glassy (SiO₂)₀.₈₂(ZrO₂)₀.₁₈; r2SCAN with HSE06's shift (remark: a learned potential made the glass); calculated Tauc-plot optical bandgap: 6.05 eV; index of refraction at 633 nm: 1.563
glassy Ge₃₂Se₄₇S₂₁; r2SCAN with HSE06's shift (remark: a learned potential made the glass; this method failed a lab check: Tauc gap, between like materials); calculated Tauc-plot optical bandgap: 1.47 eV
glassy 46SnO₂·46ZnO·8WO₃; r2SCAN with HSE06's shift (remark: a learned potential made the glass); calculated Tauc-plot optical bandgap: 2.83 eV; index of refraction at 633 nm: 2.064
glassy 58.8ZrO₂·38.1TiO₂·3.1Ta₂O₅; r2SCAN with HSE06's shift (remark: a learned potential made the glass); calculated Tauc-plot optical bandgap: 4.23 eV; index of refraction at 633 nm: 2.266